r2SCAN+rVV10 run on lithium monoarsenide (P21/c, no. 14) finished: elastic shear modulus = 22 GPa, elastic modulus = 54 GPa
r2SCAN meta-GGA run on YAg3Cl6 (yttrium silver chloride) (R-3, no. 148) finished: elastic shear modulus = 8 GPa, elastic modulus = 22 GPa
r2SCAN+rVV10 run on Hf4PdAg (P4/mmm) finished: elastic shear modulus = 53 GPa, elastic modulus = 140 GPa
r2SCAN meta-GGA run on Ge2Se3 (P21/c, no. 14) finished: elastic shear modulus = 12 GPa, elastic modulus = 29 GPa; vs expt.: Ge2Se3 (amorphous): shear modulus 8.86 GPa (glass, listed for glass transition range)
r2SCAN meta-GGA run on hP12-tungsten diboride finished: elastic shear modulus = 239 GPa, elastic modulus = 580 GPa
r2SCAN+rVV10 run on SrO (Pm-3m) finished: elastic shear modulus = 38 GPa, elastic modulus = 102 GPa; vs expt.: SrO (cubic, Fm-3m): Young's modulus 143 GPa (polycrystal, 293 K); SrO (rock salt, Fm-3m): shear modulus 59.1 GPa (single crystal, 298 K, Hill average from single-crystal constants, ultrasonic pulse)
r2SCAN meta-GGA run on CdMnAl4Se8 (cadmium manganese aluminum selenide) (P-4, no. 81) finished: elastic shear modulus = 21 GPa, elastic modulus = 54 GPa
r2SCAN+rVV10 run on LuNi4B (lutetium nickel boride) (P6/mmm, no. 191) finished: elastic shear modulus = 90 GPa, elastic modulus = 233 GPa
r2SCAN meta-GGA run on LaScNiP2 (lanthanum scandium nickel phosphide) (P63mc, no. 186) finished: elastic shear modulus = 70 GPa, elastic modulus = 174 GPa
r2SCAN meta-GGA run on MgZnS2 (magnesium zinc sulfide) (P-4m2, no. 115) finished: elastic shear modulus = 27 GPa, elastic modulus = 70 GPa
r2SCAN meta-GGA run on U2Ir (C2/m) finished: elastic shear modulus = 45 GPa, elastic modulus = 122 GPa
r2SCAN meta-GGA run on Zr2O (P-31m) finished: elastic shear modulus = 94 GPa, elastic modulus = 239 GPa